Simulation summary

DFT (PBEsol) run on WMoAl10 in P312, ε_biax = +2% in the (0001) plane finished: near-Fermi-level density of states (DOS, window half-width ≈ 0.4 eV) = 0.196 states/eV per atom, E_strained − E_unstrained = 10.25 meV per atom, direction-averaged in-plane stress σip (positive for tension) = 5.187 GPa
revPBE run on CoNiSi4 in C2/m finished: near-Fermi-level density of states (DOS, window half-width ≈ 0.4 eV) = 0.197 states/eV per atom
DFT (r2SCAN) run on TaNbN2 in P3m1, at 5 gigapascals finished: near-Fermi-level density of states (DOS, window half-width ≈ 0.4 eV) = 0.265 states/eV per atom
vdW-DF-cx run on Cd2TeSe in P4mm (remark: doubtful) finished: near-Fermi-level density of states (DOS, window half-width ≈ 0.4 eV) = 0.296 states/eV per atom
RPBE run on MnFe2CoNi8 in Pmm2, +2.4% uniaxial strain along [010], other dimensions held finished: near-Fermi-level density of states (DOS, window half-width ≈ 0.4 eV) = 0.802 states/eV per atom, spin polarisation near the Fermi level = -43.74 %, maximum site-projected spin moment = 3.436 μ_B
DFT (LDA) run on Sn4GePb7 in Cm finished: near-Fermi-level density of states (DOS, window half-width ≈ 0.4 eV) = 0.263 states/eV per atom
LAK run on ZrMn4Al8 in I4/mmm, at 4 gigapascals finished: near-Fermi-level density of states (DOS, window half-width ≈ 0.4 eV) = 0.468 states/eV per atom
LDA (VWN) run on NbCo in Pm-3m finished: near-Fermi-level density of states (DOS, window half-width ≈ 0.4 eV) = 1.405 states/eV per atom, maximum site-projected spin moment = 0.841 μ_B
DFT (r2SCAN) run on HfNbO4 in Pmn21 finished: near-Fermi-level density of states (DOS, window half-width ≈ 0.4 eV) = 0.366 states/eV per atom
DFT (PBEsol) run on Nb4C3Si MAX phase, -1% [0001] uniaxial strain (remark: doubtful) finished: near-Fermi-level density of states (DOS, window half-width ≈ 0.4 eV) = 0.394 states/eV per atom, E_strained − E_unstrained = 0.892 meV per atom
DFT (PBE) run on SnSi5C4Ge2 in P3m1, +1.5% equibiaxial strain in (10-10), other strain components zero finished: near-Fermi-level density of states (DOS, window half-width ≈ 0.4 eV) = 0.170 states/eV per atom, E_strained − E_unstrained = 6.223 meV per atom, direction-averaged in-plane stress σip (positive for tension) = 4.417 GPa
DFT (r2SCAN) run on CoAl2 in P-3m1, NM calculation finished: near-Fermi-level density of states (DOS, window half-width ≈ 0.4 eV) = 0.644 states/eV per atom, energy relative to the ferromagnetically initialized state = 100.5 meV per Co atom